DFT-r2SCAN run on AlAs (space group F-43m), in shear on (111) along [1-10], other stresses relaxed (remark: not checked against measurements) finished: γ_eng at τ_peak = 35 %
DFT-PBEsol run on carborundum (SiC) (space group F-43m, cubic), shear plane (111), shear direction [11-2], remaining stresses zero (remark: not checked against measurements; another distortion may set in much earlier) finished: γ_eng at τ_peak = 42 %
DFT-PBEsol run on elemental silicon (Si) (space group Fd-3m, cubic), shear plane (111), shear direction [-1-12], remaining stresses zero (remark: not checked against measurements; in r2SCAN an instability sets in before the peak) finished: γ_eng at τ_peak = 22.9 %
DFT-PBEsol run on GaAs (space group F-43m), in shear on (111) along [11-2], other stresses relaxed (remark: not checked against measurements) finished: γ_eng at τ_peak = 28 %